DFT results

At the DD-PBE0 on HSE06 geometries level, a Ti$_{\mathrm{Hf}}$-V$_{\mathrm{O}}$ pair in HfO$_{2}$ (hafnia) (space group Pca2$_{1}$) (charge +1, spin 1/2, on the O site with 4 Hf at a mean 2.18 Å, about C1 symmetry, nucleus: Hf with 7 O at 2.09 to 2.24 Å, 3.69 Å from the atom with the most spin) (remark: the electron may be partly the host's own) shows an atomic spin population (Voronoi partitioning) of 0.003 electrons.